crystal  space group  theory  elastic stiffness constant C11 [GPa]  elastic stiffness constant C12 [GPa]  elastic stiffness constant C13 [GPa]  elastic stiffness constant C22 [GPa]  elastic stiffness constant C23 [GPa]  elastic stiffness constant C33 [GPa]
monoclinic BaN3W  C2/m  r2SCAN  160  94.9  73.4  187  102  153